DFT results

crystal, symmetry, method, result
Ti6MoAl5, Cmmm, DFT (r2SCAN), magnetic polarization J 0.097 T; degree of spin polarisation at the Fermi energy 4 %
NaCaNi, P-3m1, DFT (r2SCAN), magnetic polarization J 0.022 T; degree of spin polarisation at the Fermi energy 14 %
LiMn5Cl12, C2/m, r²SCAN+U+rVV10, magnetic polarization J 0.70 T
Ca3PuTi4O12, Pm, r²SCAN+U, magnetic polarization J 0.20 T; degree of spin polarisation at the Fermi energy -96 %
CoPd2Au, P4/mmm, DFT (r2SCAN), magnetic polarization J 0.52 T; degree of spin polarisation at the Fermi energy -66 %
Sr2MgIn, Cmcm, DFT (r2SCAN), magnetic polarization J 0.048 T; degree of spin polarisation at the Fermi energy 26 %
Sc3PtN, Pm-3m, DFT (r2SCAN), magnetic polarization J 0.18 T; degree of spin polarisation at the Fermi energy 10 %
Ni(H2PO2)2·6H2O, C2/c, r²SCAN+rVV10, magnetic polarization J 0.094 T